Fe2 Ni9 Pt1 (P4/mmm, #123) by DFT (PBEsol) -> density 10.55 g/cm³, mean distance to the nearest neighbour 2.455 Å, lattice constant a 3.531 Å, lattice constant c 10.54 Å, mean distance from the Pt site to its 12 nearest neighbours 2.541 Å
ordered IrSnSe₀.₅S₀.₅ (Pc, #7), biaxial ε_∥ = +1.2%, (010) plane by HSE06 hybrid DFT -> longest distance from S to its first shell of neighbours 2.679 Å, strain normal to the (010) plane -0.654 %
Ru5 W2 (R3̄m, #166), biaxial ε_∥ = +1.2%, (0001) plane by vdW-DF3-opt1 -> density of states within about 0.2 eV of the Fermi level 1.150 states/eV per atom
Au2HgSiS3Se (Cm) by M11 (remark: doubtful) -> theoretical band gap 5.45 eV